Compound  System  Functional  Remark  NQCC C_Q for Ga-71 [MHz]  Quadrupole asymmetry parameter η
InGaZnO4 (amorphous, quench rate = 270 K/ps)  Ga atom (with a share of the trapped electrons; neighbours O at 1.84, 1.97 and 1.98 Å; nearest metal In at 2.93 Å; 1.61 Å from the defect) at an O vacancy (charge 0; the missing O was bonded to 1 In, 1 Ga and 1 Zn; nearest metals Ga at 1.6 Å, In at 2.4 Å, Zn at 2.5 Å, Zn at 2.8 Å and In at 3.0 Å)  HSE06 on r2SCAN geometries  such values missed their lab check; a learned potential made the glass; it may ionize in a larger cell  -19.0  0.46